Computed values

compound & symmetry & system & measured & method & remark & result \\
\hline
InSbS3 & C2/m & sheet, 1 layer & - & rVV10 & - & electron affinity 4.90 eV \\
TaNb2WSe8 & No. 44 & neutral missing Se atom (site 2 of 4), 24 atoms per supercell, pure elements as reference & - & rVV10 & doubtful: the cell's symmetry or starting geometry may have kept it from a lower structure & defect formation energy 2.18 eV \\
Ba3Ir4Ge16 & No. 69 & neutral missing Ge atom (site 4 of 4), 46 atoms per supercell, pure elements as reference & - & r²SCAN & - & defect formation energy 1.32 eV \\
Ti2PdZn & I4/mmm & (100) surface, 5.8 Å film & - & r²SCAN & - & density of states within about 0.2 eV of the Fermi level 1.232 states/eV per atom \\
(1 0 0)-oriented LaRuGe3 surface & No. 107 & 4.4 Å thick film & - & r²SCAN & - & mean distance to the nearest neighbour 2.592 Å; distance between the film's outermost nuclei 2.519 Å; shortest distance between two atoms 2.444 Å \\
SrCuInSe3 & P21/m & (010) surface, 4.0 Å film & - & HSE06 & - & mean distance to the nearest neighbour 2.591 Å; distance between the film's outermost nuclei 3.248 Å; shortest distance between two atoms 2.426 Å \\
SnS2 & No. 166 & freestanding sheet, N = 2 layers & SnS2 (P-3m1): electron affinity = 4.24 eV & HSE12s & - & electron affinity 5.03 eV \\
ZrSn2Se6 & No. 148 & freestanding sheet, 1 ML & - & r2SCAN+D3(BJ) & - & calculated band gap 0.64 eV \\
In2AlBSb4 & No. 1 & neutral In on the Al site, 32 atoms per supercell, pure elements as reference & - & PBEsol & - & defect formation energy -0.02 eV \\
(1 0 0)-oriented La3Ni2N3P2 surface & No. 139 & 5.7 Å thick film & - & PBEsol & - & work function 2.68 eV \\
(0 1 0)-oriented CaLaAgTe3 surface & No. 11 & 8.7 Å thick film & - & LDA & - & electron affinity 4.01 eV \\
ordered Sn0.5Ge0.5S0.25Se1.75 & No. 6 & neutral Se on the Sn site (next to 1 S and 5 Se), 24 atoms per supercell, pure elements as reference & - & r2SCAN+D3(BJ) & - & defect formation energy 1.91 eV \\
ordered Cd0.25Hg0.75S0.25Te0.75 & No. 38 & Sb dopant on a Te site (next to 4 Hg), doped with 16.7% antimony & - & HSE06 & - & calculated gap between filled and empty levels 0.000 eV \\
(0 1 0)-oriented BaWN3 surface & No. 12 & 5.8 Å thick film & - & r2SCAN+D3(BJ)+SOC & - & ionization potential 2.65 eV \\
(1 1 0)-oriented NaPbIrH6 surface & No. 216 & 7.8 Å thick film & - & r²SCAN & - & surface energy 0.29 J/m² \\
RbTlIn2I4 & No. 10 & neutral missing I atom (next to 3 In, 1 Rb and 2 Tl), 32-atom host supercell & - & HISS & - & calculated widest gap near the Fermi level 1.704 eV; calculated gap between filled and empty levels 0.732 eV; net spin moment of the cell 1 μB; largest spin moment on one atom 0.145 μB \\